Simulation summary

r2SCAN run on RbLi2BrCl2 [Immm] finished: formation enthalpy = -2.1 eV atom⁻¹
vdW-DF3-opt2 run on La6SiPb2 [Amm2] (remark: doubtful: it includes the strain energy of another functional's geometry) finished: formation enthalpy = -0.5 eV atom⁻¹
HSE06 run on CaBeAsH [P3m1] finished: formation enthalpy = -0.8 eV atom⁻¹
HSE06 run on NiCo2CuAl4 [R-3m] (remark: doubtful: it includes the strain energy of another functional's geometry) finished: formation enthalpy = -0.4 eV atom⁻¹
LDA run on SnSiN2 [P-6m2] finished: formation enthalpy = 0.2 eV atom⁻¹
PET-OMat-S (machine-learned potential) run on Mn2SnSe4 [I-42m] (remark: doubtful: it relaxed to a cell whose proportions differ from the given one's by over 8%) finished: formation enthalpy = -0.4 eV atom⁻¹
LDA run on CaLa2Zn6 [P6/mmm] (remark: doubtful: it includes the strain energy of another functional's geometry) finished: formation enthalpy = -0.3 eV atom⁻¹
BEEF-vdW run on tungsten diboride [R-3m] finished: formation enthalpy = -0.3 eV atom⁻¹